crystal & symmetry & case & functional & result \\
\hline
Hf2GaC & R3m & at 6 GPa & r2SCAN+SOC & calculated band gap 0.00 eV \\
Zn2AlPN4 & I-4 & - & v2-sregTM & hole mass (harmonic mean over directions) 1.176 m_e \\
monoclinic Ga$_2$Al$_4$P$_3$As$_3$ & Cm & - & DFT (PBEsol) & volume 21.6 Å³ per atom \\
monoclinic Ba$_4$SbTe$_2$I & P2 & - & PET-OMat-S (machine-learned potential) & volume 45.4 Å³ per atom \\